Within r2SCAN meta-GGA, an In atom (bonded to 6 O; 3.80 Å from the defect) at an O vacancy holding one H (charge -1; as H on metal; the missing O was bonded to 2 Ga and 1 Zn; nearest metals Zn at 1.7 Å, Ga at 1.7 Å, Ga at 2.9 Å, Ga at 3.5 Å and In at 3.8 Å) in low-density amorphous structure of InGaZnO₄ at 4.75 grams per cubic centimetre (remark: not checked against measurements; a learned potential made the glass; metals trap two of the electrons, and in HSE06 such forms are almost never as stable as charge +1; without the cell's charged background, about 0.2 eV higher per unit of positive charge; with the core hole its sign may differ) is found to have an initial-state In 1s binding-energy shift (relative to its element's mean in the defect-free film) of -0.15 eV and an initial-state In 1s binding-energy shift (relative to the same atom without the defect) of -0.02 eV.